First-principles data

According to r2SCAN-D4/SMD//B3LYP-D4 with 12 explicit outer waters, the aqueous equilibrium [Sc(SO4)(H2O)5]⁺ + H2O ⇌ [Sc(SO4)(OH)(H2O)5] + H⁺ (ligand, in any protonation state: sulfate) (remark: the same calculation in ωB97M-V/SMD missed its lab check; the method's mean absolute error on like measurements is 2.6 log units) has a pKa (25 °C) of 5.4.
At the r2SCAN-D4/SMD//B3LYP-D4 with no outer waters and a literature proton hydration energy level, the aqueous acid–base equilibrium [Sn(C6H6O7)(H2O)] ⇌ H⁺ + [Sn(C6H5O7)(H2O)]⁻ (ligand, in any protonation state: citrate) (remark: the same calculation in ωB97M-V/SMD missed its lab check; the method's mean absolute error on like measurements is 4.0 log units) shows a pKa (25 °C) of 0.1.
At the ωB97M-V/SMD//B3LYP-D4 with 12 explicit outer waters level, the aqueous equilibrium [Pt(C2H4NO2)(H2O)2]⁺ ⇌ [Pt(C2H4NO2)(OH)(H2O)] + H⁺ (ligand, in any protonation state: glycinate) (remark: this method missed its lab check; the method's mean absolute error on like measurements is 1.6 log units) shows a pKa (25 °C) of 5.9 and a ΔG° of reaction at 25 °C of 33.9 kJ/mol.
At the PBE0-D3(BJ)/SMD//B3LYP-D4 with 12 explicit outer waters level, the reaction [Zn(C10H13N2O8)]⁻(aq) ⇌ [Zn(C10H12N2O8)]²⁻(aq) + H⁺(aq) (ligand, in any protonation state: ethylenediaminetetraacetate) (remark: the same calculation in ωB97M-V/SMD missed its lab check; the method's mean absolute error on like measurements is 2.2 log units) shows a pKa (25 °C) of 4.7.
At the PBE0-D3(BJ)/SMD//B3LYP-D4 with 12 explicit outer waters level, the dissociation equilibrium [Ti(C6H7O7)(OH)(H2O)3]²⁺ ⇄ H⁺ + [Ti(C6H6O7)(OH)(H2O)2]⁺ + H2O in aqueous medium (ligand, in any protonation state: citrate) (remark: the same calculation in ωB97M-V/SMD missed its lab check; the method's mean absolute error on like measurements is 2.2 log units) shows a pKa (25 °C) of -5.4.
At the ωB97M-V/C-PCM//B3LYP-D4 with no outer waters and a literature proton hydration energy level, the aqueous equilibrium [Y(NO3)(H2O)7]²⁺ ⇌ [Y(NO3)(OH)(H2O)5]⁺ + H2O + H⁺ (ligand, in any protonation state: nitrate) (remark: the same calculation in ωB97M-V/SMD missed its lab check) shows a pKa (25 °C) of 3.0.
According to ωB97M-V/SMD//B3LYP-D4 with 12 explicit outer waters plus a DLPNO-CCSD(T) correction found without them, the dissociation of [Au(C2H3N3)(H2O)3]³⁺ into [Au(C2H3N3)(OH)(H2O)2]²⁺ and H⁺ in water (ligand, in any protonation state: 1,2,4-triazole) (remark: the same calculation in ωB97M-V/SMD missed its lab check; the method's mean absolute error on like measurements is 1.9 log units) has a pKa (25 °C) of -4.3.
At the ωB97M-V/SMD//B3LYP-D4 with 12 explicit outer waters plus a DLPNO-CCSD(T) correction found without them level, the aqueous-phase conversion of [Pt(C2H3O2)(H2O)3]⁺ to [Pt(C2H3O2)(OH)(H2O)2] with release of H⁺ (ligand, in any protonation state: acetate) (remark: the same calculation in ωB97M-V/SMD missed its lab check; the method's mean absolute error on like measurements is 1.9 log units) shows a pKa (25 °C) of 1.3.
At the LC-ωPBE-D3(BJ)/SMD//B3LYP-D4 with no outer waters and a literature proton hydration energy level, the aqueous equilibrium [Co(C10H12N2O8)(H2O)]²⁻ ⇌ [Co(C10H12N2O8)(OH)]³⁻ + H⁺ (ligand, in any protonation state: ethylenediaminetetraacetate) (remark: the same calculation in ωB97M-V/SMD missed its lab check; the method's mean absolute error on like measurements is 4.1 log units) shows a pKa (25 °C) of 18.9.
At the ωB97M-V/SMD//B3LYP-D4 with no outer waters and a literature proton hydration energy level, the aqueous equilibrium [TaO(C3H2O4)(OH)2(H2O)]⁻ ⇌ [TaO(C3H2O4)(OH)3]²⁻ + H⁺ (ligand, in any protonation state: malonate) (remark: this method missed its lab check; the method's mean absolute error on like measurements is 4.1 log units) shows a pKa (25 °C) of 6.6 and a ΔG° of reaction at 25 °C of 37.5 kJ/mol.
At the ωB97M-V/C-PCM//B3LYP-D4 with no outer waters and a literature proton hydration energy level, the aqueous acid–base equilibrium [Sn(C3H2O4)(OH)2(H2O)2] ⇌ H⁺ + [Sn(C3H2O4)(OH)3(H2O)]⁻ (ligand, in any protonation state: malonate) (remark: the same calculation in ωB97M-V/SMD missed its lab check) shows a pKa (25 °C) of -2.7.
At the ωB97M-V/C-PCM//B3LYP-D4 with no outer waters and a literature proton hydration energy level, the aqueous equilibrium [Hg(NH2OH)(H2O)5]²⁺ ⇌ [Hg(NH2OH)(OH)(H2O)2]⁺ + 2 H2O + H⁺ (ligand, in any protonation state: hydroxylamine) (remark: the same calculation in ωB97M-V/SMD missed its lab check) shows a pKa (25 °C) of -3.1.
According to ωB97M-V/SMD//B3LYP-D4 with no outer waters and a literature proton hydration energy, the aqueous protolytic equilibrium [Co(C2H3O2)(H2O)5]²⁺ ⇄ [Co(C2H3O2)(OH)(H2O)4]⁺ + H⁺ (ligand, in any protonation state: acetate) (remark: this method missed its lab check; the method's mean absolute error on like measurements is 4.1 log units) has a pKa (25 °C) of -2.9 and a ΔG° of reaction at 25 °C of -16.5 kJ/mol.
At the PBE0-D3(BJ)/SMD//B3LYP-D4 with 12 explicit outer waters level, the conversion of aqueous [Zn(C3H4N2)2(H2O)4]²⁺ to [Zn(C3H4N2)2(OH)(H2O)]⁺ and H⁺ accompanied by loss of 2 H2O molecules (ligand, in any protonation state: imidazole) (remark: the same calculation in ωB97M-V/SMD missed its lab check; the method's mean absolute error on like measurements is 2.2 log units) shows a pKa (25 °C) of 2.3.
According to r2SCAN-D4/SMD//B3LYP-D4 with 12 explicit outer waters, the aqueous protolytic equilibrium [Co(NO3)(H2O)5]²⁺ ⇄ [Co(NO3)(OH)(H2O)4]⁺ + H⁺ (ligand, in any protonation state: nitrate) (remark: the same calculation in ωB97M-V/SMD missed its lab check; the method's mean absolute error on like measurements is 2.6 log units) has a pKa (25 °C) of 2.6.
According to ωB97M-V/C-PCM//B3LYP-D4 with no outer waters and a literature proton hydration energy, the aqueous speciation reaction [MoO2(C6H5O2)2] + H2O = [MoO2(C6H4O2)(C6H5O2)(H2O)]^- + H^+ (ligand, in any protonation state: catecholate) (remark: the same calculation in ωB97M-V/SMD missed its lab check) has a pKa (25 °C) of -2.6.
At the ωB97M-V/SMD//B3LYP-D4 with 12 explicit outer waters plus a DLPNO-CCSD(T) correction found without them level, the dissociation equilibrium [Hf(H3SiO4)(OH)(H2O)5]²⁺ ⇄ H⁺ + [Hf(H3SiO4)(OH)2(H2O)3]⁺ + H2O in aqueous medium (ligand, in any protonation state: silicate) (remark: the same calculation in ωB97M-V/SMD missed its lab check; the method's mean absolute error on like measurements is 1.9 log units) shows a pKa (25 °C) of -1.0.
According to ωB97M-V/C-PCM//B3LYP-D4 with no outer waters and a literature proton hydration energy, the dissociation of [Ce(HO2)(H2O)7]³⁺ into [Ce(O2)(H2O)7]²⁺ and H⁺ in water (ligand, in any protonation state: peroxide) (remark: the same calculation in ωB97M-V/SMD missed its lab check) has a pKa (25 °C) of -13.9.